Computed values

Q: What does r²SCAN+rVV10 give for Ge(IO3)4 in P-1, No. 2?
A: The calculated energy band gap is 3.38 eV.

Q: What does r²SCAN+U give for CsK2NpO4 in C2/m, No. 12?
A: The magnetization is 0.14 T.

Q: What does DFT-r2SCAN give for Zr4SnGeC2 in P-6m2, No. 187?
A: The band center ε_4s − EF of occupied Ge states is -8.63 eV, the Ge 4p PDOS per atom integrated over occupied states is 2.8, the band center ε_4p − EF of occupied Ge states is -2.66 eV, the C 2p PDOS per atom integrated over occupied states is 3.3 and the band center ε_2p − EF of occupied C states is -3.38 eV.

Q: What does r²SCAN+rVV10 give for Rb3Ho2BiS6 in C2/m?
A: The effective hole mass parallel to a is 1.0 m_e, the mh* (∥ b) is 1.2 m_e and the out-of-plane hole effective mass (⊥ ab) is 13 m_e.

Q: What does DFT-r2SCAN give for Y2ScMgN in P4/mmm?
A: The Y 4d PDOS per atom integrated over occupied states is 2.2, the band center ε_4d − EF of occupied Y states is -1.57 eV, the Sc 3d PDOS per atom integrated over occupied states is 1.7, the band center ε_3d − EF of occupied Sc states is -1.80 eV, the N 2p PDOS per atom integrated over occupied states is 4.2 and the band center ε_2p − EF of occupied N states is -3.87 eV.

Q: What does DFT-r2SCAN give for Ni4PtZn3 in Pmma, No. 51?
A: The average QTAIM atomic volume of Ni is 11.4 Å^3, the average QTAIM atomic volume of Pt is 17.4 Å^3 and the average QTAIM atomic volume of Zn is 11.0 Å^3.

Task: estimate the DFT-r2SCAN result for Ir4Si5 in P21/m, No. 11.
Answer: elastic stiffness C11 349 GPa, elastic stiffness C12 164 GPa, elastic stiffness C13 123 GPa, elastic stiffness C22 341 GPa, elastic stiffness C23 132 GPa and elastic stiffness C33 440 GPa

Q: What does DFT-r2SCAN give for SrLaSn6 in P4/mmm?
A: The nearest-neighbour bond length d(La–Sn) is 3.40 Å, the shortest Sn–Sn bond length is 3.40 Å and the nearest-neighbour bond length d(Sr–Sn) is 3.40 Å.

Q: What does r²SCAN shifted to the HSE06 gap give for Ho2Te4O11 in C2/c, No. 15 (remark: 4f levels left out)?
A: The photon energy at which the direct absorption coefficient reaches 1 μm⁻¹ is 4.73 eV, the calculated absorption onset relative to the band gap is 0.11 eV, the photon energy at which the direct absorption coefficient reaches 10 μm⁻¹ is 4.85 eV, the optical absorption coefficient for vertical transitions at a wavelength of 589 nm is 0.00 per μm and the ideal solar conversion efficiency of a 0.5 micron thick PV cell without phonon-assisted absorption is 0.0 %.

Task: estimate the DFT-r2SCAN result for Mn4AuAlC2 in P-6m2, No. 187.
Answer: modulus of the C atomic spin moment with SO coupling 0.29 μ_B

Task: estimate the DFT-r2SCAN result for Sr2PdAuAs2 in P-6m2 (remark: metallic, and in good metals electrons carry most of the heat).
Answer: carrier thermal conductivity at 300 K according to the Wiedemann–Franz law 38 W/m-K, K/μ 1.98, compressional wave velocity 3.95 km s⁻¹, shear-wave speed cs 2.17 km s⁻¹, average sound velocity 2.42 km s⁻¹, Debye temperature 249 K and lower limit of lattice thermal conductivity 0.55 W/m-K

Q: What does r²SCAN+U+rVV10 give for K2CaVCl6 in Fm-3m, No. 225?
A: The calculated Eg^dir is 3.20 eV.